SiC [P6_3mc], B_i at the Si core of the vacancy-type Frank partial, 4H polytype, b = 1/4[0001], u = ⟨11-20⟩, stacking-fault plane (0001), lowest-energy core model found, linear defect density 1 per 12.3 Å
functional: r²SCAN
remark: this method missed its lab check in Si; the clean core has a lower form, which was corrected for
binding energy to the dislocation (positive if they attract, charge +1): 3.96 eV
binding energy to the dislocation (positive if they attract, charge +2): 3.23 eV
binding energy to the dislocation (positive if they attract, charge 0): 5.03 eV
binding energy to the dislocation (positive if they attract, charge -1): 5.20 eV

BAs [F-43m], O on As's site at the B core of the 30° Shockley partial, Burgers vector 1/6⟨112⟩, line along ⟨110⟩, glide plane (111), core structure: glide set, with its core atoms paired along the line, one defect per 13.5 Å of line
functional: r²SCAN
remark: this method missed its lab check in Si
binding energy to the dislocation (positive if they attract, Fermi level 0.11 eV above the valence band): 1.71 eV
binding energy to the dislocation (positive if they attract, Fermi level 0.7 eV above the valence band): 1.50 eV

AlN [P6_3mc], C_Al at a c-type screw threading dislocation, Burgers vector b = [0001], ξ ∥ [0001], most stable core structure found, defect spacing of 10.0 Å along the dislocation line
functional: dielectric-dependent r2SCAN hybrid on r2SCAN geometries
remark: the same calculation in r2SCAN missed its lab check in Si
binding energy to the dislocation (positive if they attract, charge +1): 6.00 eV

InP [F-43m], Ga_In at the In core of the 90° Shockley partial dislocation, Burgers vector 1/6⟨112⟩, line along ⟨110⟩, glide plane (111), core structure: glide set, with the double-period reconstruction, one defect per 16.7 Å of line
functional: HSE06 on r2SCAN geometries
remark: the same calculation in r2SCAN missed its lab check in Si
binding energy to the dislocation (positive if they attract, Fermi level 0.82 eV above the valence band): 0.21 eV
binding energy to the dislocation (positive if they attract, Fermi level 1.35 eV above the valence band): 0.17 eV

Zr [P6_3/mmc], Ir_Zr at the prismatic ⟨a⟩ edge dislocation, b = 1/3⟨11-20⟩, line direction [0001], slip plane (1-100), one defect per 10.2 Å of dislocation line
functional: r2SCAN on PBEsol geometries
remark: this method missed its lab check in other metals
binding energy to the dislocation (positive if they attract): 1.51 eV

GaN [P6_3mc], Li_Ga at an (a+c)-type threading mixed dislocation, 1/3⟨11-23⟩(1-100) slip system, dislocation line along [0001], lowest-energy core configuration found, 1 defect per 10.4 Å of dislocation length
functional: r²SCAN
remark: this method missed its lab check in Si; may not be converged with the cell's size
binding energy to the dislocation (positive if they attract, Fermi level at mid-gap, charge 0 at the core and -2 in the bulk): 2.49 eV
binding energy to the dislocation (positive if they attract, charge 0): 3.88 eV
binding energy to the dislocation (positive if they attract, charge -1): 2.60 eV
binding energy to the dislocation (positive if they attract, charge -2): 1.85 eV

Au [Fm-3m], substitutional Ar on the Au site at the 1/2⟨110⟩ 60° dislocation, Burgers vector b = 1/2⟨110⟩, ξ = ⟨110⟩, glide on (111), linear defect density of 1 per 8.7 Å
functional: PBEsol
remark: the same calculation in r2SCAN missed its lab check in other metals
binding energy to the dislocation (positive if they attract): 0.53 eV

ZnSe [F-43m], In on Zn's site at the Se core of the 30° Shockley partial, Burgers vector 1/6⟨112⟩, line along ⟨110⟩, glide plane (111), lowest core structure found, one defect per 16.0 Å of line
functional: r²SCAN
remark: this method missed its lab check in Si; includes the potential of a charged line, which depends on the cell
binding energy to the dislocation (positive if they attract, Fermi level 0.59 eV above the valence band): 0.86 eV
binding energy to the dislocation (positive if they attract, Fermi level 1.77 eV above the valence band): 0.86 eV

ZnO [P63mc], Na on Zn's site at the threading screw (c-type) dislocation, Burgers vector [0001], line along [0001], lowest core structure found, one defect per 10.4 Å of line
functional: r²SCAN
remark: this method missed its lab check in Si
binding energy to the dislocation (positive if they attract, Fermi level 0.1 eV above the valence band): 1.73 eV
binding energy to the dislocation (positive if they attract, Fermi level 1.17 eV above the valence band): 1.37 eV

GaAs [F-43m], Ge substituting for Ga at the As core of the Lomer edge dislocation, Burgers vector 1/2⟨110⟩, line along ⟨110⟩, glide plane (001), core structure: 5/7 ring, one defect per 16.0 Å of line
functional: r²SCAN
remark: this method missed its lab check in Si; the clean dislocation would itself be charged; includes the potential of a charged line, which depends on the cell; the crystal between the cell's cores is strongly sheared
binding energy to the dislocation (positive if they attract, charge +1): 0.03 eV

C [Fd-3m], C vacancy at the Lomer dislocation, Burgers vector 1/2⟨110⟩, line along ⟨110⟩, glide plane (001), core structure: 5/7 ring, one defect per 10.1 Å of line
functional: r²SCAN
remark: this method missed its lab check in Si; the crystal between the cell's cores is strongly sheared
binding energy to the dislocation (positive if they attract, charge -1): 2.34 eV
binding energy to the dislocation (positive if they attract, charge +1): 2.14 eV
binding energy to the dislocation (positive if they attract, charge 0): 2.27 eV
binding energy to the dislocation (positive if they attract, charge -2): 3.57 eV

Fe [Im-3m], Ni on Fe's site at the 1/2⟨111⟩ screw dislocation, Burgers vector 1/2⟨111⟩, line along ⟨111⟩, one defect per 7.4 Å of line
functional: RPBE
remark: the same calculation in r2SCAN missed its lab check; functionals differ widely in iron
binding energy to the dislocation (positive if they attract): 0.12 eV